Task: estimate the DFT-HSE06 result for Zn6Sb3AsO12 [No. 7].
Answer: average electron effective mass 2.26 mₑ

Task: estimate the HSEsol result for Cu2ZrSSeTe(001) [No. 12] (21.1 Å slab).
Answer: valence band maximum below the vacuum level 4.7 eV

Q: What does DFT-r2SCAN give for a substitutional S impurity at the O site (site 2 of 10) in TaNb3O10 [No. 1] (1 out of 20)?
A: The substitution energy E_sub is 3.9 eV.

Task: estimate the rev-vdW-DF2 result for HfPdAs(10-10) [No. 189] (11.5 Å slab).
Answer: electronic DOS in a window of about ±0.2 eV centered on the Fermi energy 0.604 states/eV per atom